## La-Pt-Ag compound La6Pt3Ag (P21/m, monoclinic)
r2SCAN results
formation energy: -0.81 eV/atom

## Rb3MnSc3Te8 (rubidium manganese scandium telluride) (R-3m, rhombohedral)
r²SCAN+rVV10 results
formation energy: -1.21 eV/atom

## BaAu2F12 (barium gold fluoride) (P-4m2, tetragonal)
r²SCAN+rVV10 results
formation energy: -1.72 eV/atom

## La4GaNTe (Cmcm, orthorhombic)
r²SCAN+rVV10 results
formation energy: -1.12 eV/atom

## Pt3Sb (Cmmm)
r2SCAN results
formation energy: -0.14 eV/atom

## Rb3TlSb2 (rubidium thallium antimonide) (Ibam, orthorhombic)
r²SCAN+rVV10 results
formation energy: -0.45 eV/atom

## La-Au-Zn compound La6Au5Zn (Immm, orthorhombic)
r2SCAN results
formation energy: -0.75 eV/atom

## Mn2VO4 (Cm)
r²SCAN+U results
formation energy: -2.17 eV/atom